DFT results

a-SiO2 with a surface OH coverage of 4.1 per nm², reaction O-[C5H13O2Si]* + MoO2Cl2 → O-MoOCl2(O[C5H13O2Si])* at a full inhibitor layer of trimethoxy(propyl)silane (bound by Si(nPr)(OMe)3 + H* → SiC5H13O2* + CH4O; 2.8 per nm²), 1.45 nm² cell
functional: r²SCAN+rVV10
remark: not checked against measurements; one patch of a glass that a learned potential made; the slab has a lower form
transition-state energy relative to the separated reactants: 0.80 eV
activation barrier from the adsorbed state: 1.23 eV
ΔE, separated reactants → adsorbed products: -0.25 eV

non-crystalline InGaZnO4, O atom (bonded to 2 In, 1 Ga and 1 Zn; 4.00 Å from the defect) at interstitial H (charge -1; as H on metal; nearest metals Zn at 1.7 Å, In at 1.8 Å, Ga at 2.9 Å, Zn at 3.0 Å and In at 3.2 Å)
functional: r2SCAN meta-GGA
remark: such values missed their lab check; a learned potential made the glass; usually not the lowest form at this charge; includes a lasting rearrangement of the glass
NQCC C_Q for ¹⁷O: 1.39 MHz
asymmetry η_Q of the quadrupole coupling tensor: 0.64

hydroxylated (-111) surface of monoclinic HfO2, bearing 2.3 terminal and 2.3 bridging OH groups per square nanometre, reaction O-H* + Ir(acac)3 → O-Ir(acac)2* + Hacac (first ligand exchange), 1.31 nm² cell
functional: r²SCAN+rVV10
remark: this method missed its lab check on barriers
E_a,overall incl. desorption (largest energy increase from any state to a later one): 3.06 eV

bare Ru(0001), reaction Ta(NtBu)(NMe2)3 → Ta(NtBu)(NMe2)2* + NMe2* (Ta(NtBu)(NMe2)3 = (tert-butylimido)tris(dimethylamido)tantalum) at a full inhibitor layer of (dimethylamino)trimethylsilane (bound by SiMe3(NMe2) → SiC5H14N* + ½ H2; 1.9 per nm²), 1.57 nm² cell, gas at 10 Pa
functional: transition-state theory on r²SCAN+rVV10
remark: not checked against measurements; from a constrained structure, not a true saddle; the inhibitors move aside, over an unknown barrier; the product can fall back, so it assumes a further step that takes 1 s; with estimated vibrations
log₁₀ of the net reaction rate per surface site (s⁻¹) at 150 °C, side reactions ignored: -34.0
log₁₀ of the net reaction rate per surface site (s⁻¹) at 250 °C, side reactions ignored: -31.1
log₁₀ of the net reaction rate per surface site (s⁻¹) at 350 °C, side reactions ignored: -29.1

monolayer H-terminated Si(110) (one H per top Si atom) after uptake of a further 6.4 H atoms per nm², removal of one surface atom as SiH3(g), 1.25 nm² cell
functional: RPBE//r²SCAN+rVV10
remark: not checked against measurements; a rebuilt layer, which a real surface needn't reach; an upper bound
E_removal (easiest site found, any ligands from the surface): 2.80 eV

clean (110) surface of molybdenum, tetrakis(dimethylamido)molybdenum adsorbed on a full inhibitor layer of acetic acid (bound by AcOH → C2H3O* + O* + ½ H2; 3.9 per nm²), 1.54 nm² cell
functional: transition-state theory on rev-vdW-DF2//r²SCAN+rVV10
remark: not checked against measurements; the adsorbed precursor is ionized, so this holds only at about one per cell; with estimated vibrations
activation energy for molecular desorption from the Arrhenius equation at 250 °C: 0.96 eV
common logarithm of k_des in s⁻¹ for the molecularly adsorbed species leaving intact at 150 °C: 7.2
common logarithm of k_des in s⁻¹ for the molecularly adsorbed species leaving intact at 250 °C: 9.4
common logarithm of k_des in s⁻¹ for the molecularly adsorbed species leaving intact at 350 °C: 10.9